Computed values

According to LAK, Al6P5N (P31m) has an E_form of -0.8 eV/atom.

According to PBE, NiPtFeMn (Pmmm, orthorhombic) has an E_form of -0.1 eV/atom.

According to PBEsol, β-ZrSi (Cmcm) has an E_form of -1.0 eV/atom. As measured, ZrSi (orthorhombic) has a formation enthalpy of -35.4 kcal/mol.

At the RPBE level, PbSn3Cd4 (I-42m, tetragonal) shows an E_form of 0.1 eV/atom.